DFT results

## diiron boride (Fe2B) (I4/mcm, tetragonal), (100) surface, 7.5 Å thick film
PBEsol results
theoretical band gap: 0.00 eV
experiment: bulk Fe2B (I4/mcm): band gap 0 eV (a metal, no gap)

## Pt6ZnSb (P4/mmm, tetragonal), neutral carbon interstitial, 32-atom cell, μi = μi(pure element)
HSE06 results
remark: doubtful: it includes the strain energy of another functional's geometry
formation energy: 2.20 eV

## (010) Cu4Al surface (P2_1/m, monoclinic), 8.3 Å thick film
r²SCAN results
surface energy: 1.53 J/m²

## Au14CuGe (Amm2, orthorhombic), neutral germanium-on-gold antisite defect (site 4 of 7), 32-atom simulation cell
HSE06 results
density of states within about 0.4 eV of the Fermi level: 0.267 states/eV per atom